Calculated properties

| Formula | Case | Functional | Remark | Result |
|---|---|---|---|---|
| amorphous SiO2 with 1.4 free OH per nm² | ligand transfer O* + BF3 → O-BF2* + F*, which hands F to a top Si atom (originally bonded to 4 O), 1.45 nm² cell | ωB97M-V//r2SCAN+rVV10 with a CCSD(T) cluster correction | not checked against measurements; one patch of a glass that a learned potential made; the site is in a strained three-membered ring; the surface is metastable, as it has a lower form | activation energy from the adsorbed state 0.37 eV; transition-state energy vs. reactants at infinite separation -0.10 eV; transition-state energy relative to the final state, E_TS − E_FS 1.80 eV; effective activation energy E_a,eff (largest uphill climb from any state to a later one) 0.37 eV |
| (110) surface of silicon with every outermost atom terminated by a single hydrogen atom | etch step (*Si)(*SiH)2Si• + CH2F2(g) → (*Si)(*SiH)2SiF + CH2F(g) (the dangling bond taking F from CH2F2), simulation cell of 1.25 nm² | HSE06-D3(BJ)//r2SCAN+rVV10 | this method missed its lab check on barriers; semilocal DFT tends to lower or remove radicals' barriers | activation energy from the adsorbed state 1.18 eV; relative TS energy (separated reactants = 0) 1.05 eV; transition-state energy relative to the adsorbed products 1.63 eV; overall barrier height (greatest energy of any state above any preceding one, desorption steps included) 1.18 eV |
| (111) surface of germanium with every outermost atom terminated by a single hydrogen atom | etch step (*Ge)3Ge(OCH3) + H2O(g) → (*Ge)2Ge(OCH3)(OH) + *GeH (H2O breaking the Ge-Ge back bond), simulation cell of 1.25 nm² | HSE06-D3(BJ)//r2SCAN+rVV10 with a ωB97M-V cluster correction | r2SCAN+rVV10 missed its lab check on barriers | activation energy from the adsorbed state 2.32 eV; relative TS energy (separated reactants = 0) 1.98 eV; back-reaction barrier 1.20 eV |